Calculated properties

normal spinel magnesium orthostannate, negative charge carriers (e⁻)
functional: HSE06 with spin–orbit coupling
Seebeck coefficient at 900 K and a carrier concentration of 1e+18 cm⁻³: -492 uV/K
Seebeck coefficient at 900 K and a carrier concentration of 1e+19 cm⁻³: -297 uV/K
Seebeck coefficient at 900 K and a carrier concentration of 1e+20 cm⁻³: -125 uV/K

Rb2SnAs2 (Ibam), holes
functional: r²SCAN with spin–orbit coupling
remark: The undoped crystal's own electrons and holes change the coefficient by 10 μV/K or more up to 10¹⁸ per cm³ at 900 K, and the second set's often at heavier doping and lower temperature too. Those values hang on the gap, and on giving electrons and holes the same relaxation time. r2SCAN usually makes a gap too narrow. HSE06 gives these bands a gap of 1.59 eV
Seebeck coefficient at 900 K and a carrier concentration of 1e+18 cm⁻³: 692 uV/K
Seebeck coefficient at 900 K and a carrier concentration of 1e+19 cm⁻³: 521 uV/K
Seebeck coefficient at 900 K and a carrier concentration of 1e+20 cm⁻³: 326 uV/K
Seebeck coefficient at 900 K and a carrier concentration of 1e+21 cm⁻³: 150 uV/K

Sn(SeO3)2 (P21/c), holes
functional: r²SCAN with spin–orbit coupling
Seebeck coefficient at 900 K and a carrier concentration of 1e+18 cm⁻³: 787 uV/K
Seebeck coefficient at 900 K and a carrier concentration of 1e+19 cm⁻³: 589 uV/K
Seebeck coefficient at 900 K and a carrier concentration of 1e+20 cm⁻³: 391 uV/K
Seebeck coefficient at 900 K and a carrier concentration of 1e+21 cm⁻³: 199 uV/K

triclinic Bi1 Ca1 O6 Sr1 Y1 (P-1, no. 2), negative charge carriers (e⁻)
functional: HSE06 with spin–orbit coupling
Seebeck coefficient at 900 K and a carrier concentration of 1e+18 cm⁻³: -678 uV/K
Seebeck coefficient at 900 K and a carrier concentration of 1e+19 cm⁻³: -480 uV/K
Seebeck coefficient at 900 K and a carrier concentration of 1e+20 cm⁻³: -290 uV/K
Seebeck coefficient at 900 K and a carrier concentration of 1e+21 cm⁻³: -130 uV/K

orthorhombic zinc metasilicate (Ibam, no. 72), negative charge carriers (e⁻)
functional: r²SCAN with spin–orbit coupling
Seebeck coefficient at 900 K and a carrier concentration of 1e+18 cm⁻³: -533 uV/K
Seebeck coefficient at 900 K and a carrier concentration of 1e+19 cm⁻³: -337 uV/K
Seebeck coefficient at 900 K and a carrier concentration of 1e+20 cm⁻³: -155 uV/K

Ag2ZnSnTeS3 (Cm), electrons
functional: HSE06 with spin–orbit coupling
Seebeck coefficient at 900 K and a carrier concentration of 1e+18 cm⁻³: -400 uV/K
Seebeck coefficient at 900 K and a carrier concentration of 1e+19 cm⁻³: -232 uV/K
Seebeck coefficient at 900 K and a carrier concentration of 1e+20 cm⁻³: -108 uV/K

monoclinic Bi1 K1 P2 S6 (P21, no. 4), positive charge carriers (holes)
functional: HSE06 with spin–orbit coupling
Seebeck coefficient at 900 K and a carrier concentration of 1e+18 cm⁻³: 760 uV/K
Seebeck coefficient at 900 K and a carrier concentration of 1e+19 cm⁻³: 562 uV/K
Seebeck coefficient at 900 K and a carrier concentration of 1e+20 cm⁻³: 364 uV/K
Seebeck coefficient at 900 K and a carrier concentration of 1e+21 cm⁻³: 172 uV/K

BiMgO3 (R3), holes
functional: HSE06 with spin–orbit coupling
Seebeck coefficient at 900 K and a carrier concentration of 1e+18 cm⁻³: 783 uV/K
Seebeck coefficient at 900 K and a carrier concentration of 1e+19 cm⁻³: 585 uV/K
Seebeck coefficient at 900 K and a carrier concentration of 1e+20 cm⁻³: 387 uV/K
Seebeck coefficient at 900 K and a carrier concentration of 1e+21 cm⁻³: 188 uV/K

paradamite (Zn2(AsO4)(OH)), positive charge carriers (holes)
functional: HSE06 with spin–orbit coupling
Seebeck coefficient at 900 K and a carrier concentration of 1e+18 cm⁻³: 819 uV/K
Seebeck coefficient at 900 K and a carrier concentration of 1e+19 cm⁻³: 620 uV/K
Seebeck coefficient at 900 K and a carrier concentration of 1e+20 cm⁻³: 422 uV/K
Seebeck coefficient at 900 K and a carrier concentration of 1e+21 cm⁻³: 224 uV/K

orthorhombic As1 Cu1 K2 (Cmcm, no. 63), positive charge carriers (holes)
functional: HSE06 with spin–orbit coupling
Seebeck coefficient at 900 K and a carrier concentration of 1e+18 cm⁻³: 783 uV/K
Seebeck coefficient at 900 K and a carrier concentration of 1e+19 cm⁻³: 585 uV/K
Seebeck coefficient at 900 K and a carrier concentration of 1e+20 cm⁻³: 388 uV/K
Seebeck coefficient at 900 K and a carrier concentration of 1e+21 cm⁻³: 201 uV/K

SnSi2O6 (C2/c), electrons
functional: HSE06 with spin–orbit coupling
Seebeck coefficient at 900 K and a carrier concentration of 1e+18 cm⁻³: -545 uV/K
Seebeck coefficient at 900 K and a carrier concentration of 1e+19 cm⁻³: -349 uV/K
Seebeck coefficient at 900 K and a carrier concentration of 1e+20 cm⁻³: -165 uV/K

tetragonal iron trigallide (P42/mnm, no. 136), negative charge carriers (e⁻)
functional: r²SCAN with spin–orbit coupling
remark: The undoped crystal's own electrons and holes change the coefficient by 10 μV/K or more up to 10¹⁹ per cm³ at 600 K and up to 10²⁰ at 900 K, and the second set's often at heavier doping and lower temperature too. Those values hang on the gap, and on giving electrons and holes the same relaxation time. HSE06 gives these bands a gap of 0.94 eV
Seebeck coefficient at 900 K and a carrier concentration of 1e+18 cm⁻³: -58 uV/K
Seebeck coefficient at 900 K and a carrier concentration of 1e+19 cm⁻³: -137 uV/K
Seebeck coefficient at 900 K and a carrier concentration of 1e+20 cm⁻³: -368 uV/K
Seebeck coefficient at 900 K and a carrier concentration of 1e+21 cm⁻³: -234 uV/K